{"compound": "periodic bulk crystal of SnF4", "space_group": "I4/mmm", "system": "etch reaction SnF4(s) + Htfac(g) → SnF3(tfac)(g) + HF(g) (tfac = trifluoroacetylacetonate)", "method": "HSE06-D3(BJ)//r²SCAN+rVV10", "remark": "only r2SCAN+rVV10 has a lab check's verdict", "overall reaction energy per removed atom [eV]": 1.46}
{"compound": "periodic bulk crystal of GaF3", "space_group": "R-3c", "system": "etch reaction GaF3(s) + 2 H2(g) → GaH2F(g) + 2 HF(g)", "method": "ωB97M-V//r²SCAN+rVV10", "remark": "only r2SCAN+rVV10 has a lab check's verdict", "overall reaction energy per removed atom [eV]": 3.60}
{"compound": "defective α-AlF3(01-12) surface with one AlF3 added as an ad-unit", "system": "reaction Al* + 3 F* + CH3COOH(g) → AlF2(CH3COO)(g) + HF(g) at the added Al atom (originally bonded to 5 F), 1.92 nm² surface cell", "method": "ωB97M-V//r²SCAN+rVV10", "remark": "r2SCAN+rVV10 missed its lab check on which materials etch", "overall reaction energy per removed atom [eV]": 2.84}
{"compound": "fluorinated monoclinic ZrO2(-111) surface at a F coverage of 18.0 nm⁻²", "system": "reaction Zr* + 4 F* + 3 HI(g) → Zr vacancy + ZrFI3(g) + 3 HF(g) at a top Zr atom (originally bonded to 6 F; already out on the surface, 6.4 Å from its lattice site), on a reconstructed surface, cell area 1.33 nm²", "method": "RPBE//r²SCAN+rVV10", "remark": "r2SCAN+rVV10 missed its lab check on which materials etch; the surface has many rebuilt forms, and lower ones may exist; the surface is metastable, as it has a lower form", "overall reaction energy per removed atom [eV]": 1.97}
{"compound": "fluorinated α-Al2O3 (0001) surface with an F coverage of 10.2 nm⁻²", "system": "reaction Al* + 3 F* + H2O(g) → Al vacancy + AlF2(OH)(g) + HF(g) at a top Al atom (originally bonded to 3 F and 3 O), on a reconstructed surface, cell area 1.37 nm²", "method": "rev-vdW-DF2//r²SCAN+rVV10", "remark": "r2SCAN+rVV10 missed its lab check on which materials etch; the surface has many rebuilt forms, and lower ones may exist", "overall reaction energy per removed atom [eV]": 4.52}